DFT results

## NiSeBr in C2/m
HLE16 results
remark: doubtful: the gap is so narrow that the bands may be inverted
CBM effective mass: 0.81 m_0

## Ag2AlGaTe4 in I-4
r²SCAN results
CBM effective mass: 0.11 m_0

## PoBiBr in P3m1, +2% uniaxial strain along [11-20]
rev-vdW-DF2 results
CBM effective mass: 0.12 m_0

## HgHfN$_2$ in P3m1
LDA results
CBM effective mass: 0.13 m_0

## GaBN$_2$ in Aem2
rev-vdW-DF2 results
CBM effective mass: 0.54 m_0

## Li$_6$TaBiO$_8$ in Fmm2
HSE06 results
CBM effective mass: 1.05 m_0

## MgCd$_5$Te$_6$ in C222
r²SCAN results
CBM effective mass: 0.11 m_0

## CdHgS2 in Pna21, -0.75% biaxial strain in the (001) plane
mTASK results
CBM effective mass: 0.16 m_0

## C$_6$H$_{12}$N$_2$PdS$_4$ in P-1, -2% biaxial strain in the (100) plane
r2SCAN+D3(BJ) results
remark: doubtful
CBM effective mass: 6.03 m_0

## Na$_3$TeF in Pm-3m, +1.5% biaxial strain in the (001) plane, other dimensions held
r²SCAN results
CBM effective mass: 0.26 m_0

## MgCu2SiS4 in Pmn21, +1.5% biaxial strain in the (100) plane, other dimensions held
LDA results
CBM effective mass: 0.23 m_0

## 2H-LiTaS$_2$, -1.5% uniaxial strain along [1-100]
r²SCAN results
remark: doubtful
CBM effective mass: 0.49 m_0

## Cd3GeS3Te in Amm2, -3% biaxial strain in the (001) plane
HLE17 results
CBM effective mass: 0.41 m_0

## SbN$_9$ in R-3
LDA results
CBM effective mass: 1.64 m_0

## C$_2$H$_6$Cl$_5$SeTa in Cmc2$_1$, +2.25% shear strain between [001] and [100]
rVV10 results
remark: doubtful: the cell may not be fully relaxed
CBM effective mass: 4.47 m_0

## Cs$_2$SnCl$_2$At$_2$ in I4/mmm, at 1 GPa
SCAN results
CBM effective mass: 0.27 m_0